{"formula": "ordered Al2Se0.5S2.5", "sg": "Cm", "xc": "PBEsol+D3", "remark": "doubtful: it includes the strain energy of another functional's geometry", "mixing enthalpy with respect to P3m1 Al2Se3 and P3m1 Al2S3 [meV/atom]": 1.635}
{"formula": "Hf3S3Se2Te", "sg": "P3m1", "xc": "LDA", "formation enthalpy [eV atom⁻¹]": -1.43}